Simulation summary

DFT (PBE) gives Co in Im-3m a crystal density of 8.836 g/cm3, a mean NN distance of 2.432 angstrom, a lattice parameter a of 2.808 angstrom and a mean distance between the cobalt site and the 8 closest atoms of 2.432 angstrom. Experiment gives it a = 2.82 Å (bcc). Experiment gives Co (α) a density of 8.9 g/cm³ (293 K).
DFT (PBEsol) predicts that TiGeSi in C2/c has an atomic volume of 14.7 Å^3/atom.
r2SCAN meta-GGA gives Cd3Hg3S5Se in #156 ((0001) plane strained biaxially by -1%) a calculated minimum direct band gap of 0.335 eV.
DFT (PBE) gives ordered AlP0.8As0.2 in #160 (at the lattice parameters of Ga5P4As) a mean NN distance of 2.392 angstrom and a mean distance between the aluminum site and the 4 closest atoms of 2.404 angstrom.